Calculated properties

Ca3Ac2Sn4 (P21/c) by HSE → calculated least direct gap 0.36 eV
Bi3Te2Se2 (C2/m) by r2SCAN+rVV10 → density 7.51 g/cm³, energy above competing phases 78 meV/atom, cohesive energy 2.85 eV/atom, states at Fermi level 0.38 per eV per atom
PuSbTe (P4/nmm) by r²SCAN → largest atomic moment 4.99 μB, magnetisation 0.00 T, size of the spin polarisation at Fermi level 0.00 %, lead of parallel spins over the best other order -23 meV per magnetic atom
Pr6P5 (C2/m) by r²SCAN → volume 29 Å³/atom
Ni2Mn3O8 (C2/m) by Boltzmann equation in r2SCAN+U (remark: without scattering by spins) → ratio of the best direction's lattice thermal conductivity to the worst's at 300 K by the Boltzmann equation in r2SCAN+U 1.98, lattice thermal conductivity in its worst direction at 300 K by the Boltzmann equation in r2SCAN+U 17.15 W/(m K), mean lattice thermal conductivity in r2SCAN+U at 300 K 27.8 W/(m K)
CaBi4O9 (Cmc21), (310) surface by r²SCAN (remark: may be polar) → surface energy 0.8 J/m2
defect chalcopyrite manganese thiogallate, temperature: 300, grain: 50, mass of: S, mass: 128.0 by Boltzmann equation in the hybrid HSE06, with S's mass set to 128 → mean width of the phonons, as a share of their frequency, at 300 K by the Boltzmann equation in HSE06, with one element's mass changed 0.82 %, share of the lattice thermal conductivity that is tunnelling between modes at 300 K by the Boltzmann equation in HSE06, with one element's mass changed 0.61 %, share of the heat-carrying phonons' scattering that is by four-phonon collisions at 300 K by the Boltzmann equation in HSE06, with one element's mass changed 8.8 %, free path beyond which half of the heat is carried at 300 K by the Boltzmann equation in HSE06, with one element's mass changed 105.4 nm
ScNi2Ga (Fm-3m), (110) surface, no spin by r²SCAN → work function 3.9 eV
MgCdZn2Se4 (I-42m) by r2SCAN+rVV10 → lattice thermal conductivity along a at 300 K by the Boltzmann equation in r2SCAN 7.31 W/(m K), lattice thermal conductivity along b at 300 K by the Boltzmann equation in r2SCAN 7.31 W/(m K), lattice thermal conductivity along c at 300 K by the Boltzmann equation in r2SCAN 6.58 W/(m K), free path beyond which half of the heat is carried at 300 K by the Boltzmann equation in r2SCAN 120.5 nm, mean lattice thermal conductivity with one isotope of each element at 300 K by the Boltzmann equation in r2SCAN 7.30 W/(m K), share of the heat-carrying phonons' scattering that is by four-phonon collisions in r2SCAN with dispersion forces at 300 K 16.4 %
BeHg3Te4 (P-43m) by QSGW → calculated band gap 1.2 eV
SnCdCs2Te4 (I-42m) by r2SCAN+rVV10 → bulk modulus 19 GPa
ZrOSe (P2_13) by Boltzmann equation in r2SCAN → share of the lattice thermal conductivity that is tunnelling between modes at 300 K by the Boltzmann equation in r2SCAN 1.58 %, ratio of the best direction's lattice thermal conductivity to the worst's at 300 K by the Boltzmann equation in r2SCAN 1.00, lattice thermal conductivity in its worst direction at 300 K by the Boltzmann equation in r2SCAN 8.10 W/(m K), mean width of the phonons, as a share of their frequency, at 300 K by the Boltzmann equation in r2SCAN 0.65 %, mean lattice thermal conductivity at 300 K by the Boltzmann equation in r2SCAN 8.10 W/(m K), mean lattice thermal conductivity in r2SCAN at 300 K in grains of 20 nm 2.9 W/(m K)